According to PBEsol, N on an interstitial site at the 1/2⟨111⟩ dislocation of screw character in tungsten (W) (Im-3m) (b = 1/2⟨111⟩, line direction ⟨111⟩, defect spacing of 8.2 Å along the line) has a N nearest-neighbour distance at the dislocation core of 2.1 Å, a Löwdin atomic charge of N at the dislocation core of -0.65 e, a core-centre distance of the minimum-energy site of 1.5 Å and a Voronoi excess volume of its most favourable core site before segregation of 2.8 %. At the r²SCAN level, N on C's site at the C core of the Lomer edge dislocation in SiC (F-43m) (Burgers vector 1/2⟨110⟩, line along ⟨110⟩, glide plane (001), core structure: 5/7 ring, one defect per 12.3 Å of line) (remark: the crystal between the cell's cores is strongly sheared) shows a N nearest-neighbour distance at the dislocation core (q = +1) of 1.79 Å, a net atomic charge of N at the dislocation core from Löwdin population analysis, charge state +1 of -0.89 e, a core-centre distance of the minimum-energy site, charge +1 of 2.7 Å and an excess Voronoi volume of its most stable site in the clean dislocation core, for charge state +1 of -13.3 %.